[DFT-PBEsol] UPt3 (P63/mmc), (0001) surface, 7.4 Å film: surface formation energy = 1.5 J/m²
[HSE12s] CoCu2Ni3 (P-3m1): magnetization M = 0.8 μB/atom
[hybrid DFT (HSE06)] BaCa2MgSe4 (Cmcm) (remark: doubtful: it includes the strain energy of another functional's geometry): ΔH_f = -2.0 eV per atom
[hybrid DFT (HSE06)] C2MgO6Sn (R-3), neutral carbon vacancy (V_C), 40 atoms/cell: calculated widest DOS gap near the Fermi level E_F = 3.074 eV, calculated electronic gap between occupied and empty levels = 0.890 eV
[r2SCAN+SOC] Al4LaPd2Ru (R-3m), neutral lanthanum vacancy (V_La), 32-atom cell, μ_i = μ_i(pure element) (remark: doubtful: it includes the strain energy of another functional's geometry): formation energy = 3.6 eV
[DFT (r2SCAN)] Li3PSe4 (Pmn21): volume per atom = 23 A^3/atom
[DFT-PBEsol] AgPt5(110) slab (P4/mmm), 9.8 Å thin film: work function = 5.6 eV
[DFT-PBEsol] Mg2SiO4 (Fddd), (001) surface, 13.5 Å film: calculated band gap = 3.4 eV; vs measured: bulk Mg2SiO4 (forsterite, Pnma): band gap 8.7 eV (300 K, normal-incidence specular reflectance)
[optB86b-vdW] Cs2PdS2 (Immm), (010) surface, 18.4 Å film (remark: doubtful: it includes the strain energy of another functional's geometry): surface formation energy = 0.6 J/m²
[DFT (r2SCAN)] Ti3Pt (Pm-3n), Mo substituting for Pt, 1 in 8: lattice parameter a = 5.031 Å, mean distance between the dopant and its 12 nearest neighbours = 2.818 Å, relative variation of the volume per atom = 0.479 %
[DFT (r2SCAN)] Au2In2La(100) slab (I4/mmm), 4.4 Å thin film: near-Fermi-level density of states (DOS, window half-width ≈ 0.2 eV) = 1.086 states/eV per atom
[DFT (r2SCAN)] Zr2Pd4ZnAl (P-3m1), (10-10) surface, 11.1 Å film: near-Fermi-level density of states (DOS, window half-width ≈ 0.2 eV) = 0.531 states/eV per atom
[HSE12s] L12 Pt3Ti, zirconium at the platinum position (Zr_Pt), dopant: Zr, 3.7%: near-Fermi-level density of states (DOS, window half-width ≈ 0.4 eV) = 0.376 states/eV per atom
[DFT (r2SCAN)] CGe5Sn2 (Pm): lattice parameter a = 6.917 Å, unit-cell parameter b = 3.977 Å, cell length c = 6.983 Å
[GAM] Mg4Pt3(0001) slab (R-3m), 21.2 Å thin film: work function = 3.3 eV
[MACE-MPA-0 (machine-learned potential)] InMg2N4P (Pmn21), germanium at the indium position (Ge_In), on 1 of 8 sublattice sites: substitution energy E_sub = 0.1 eV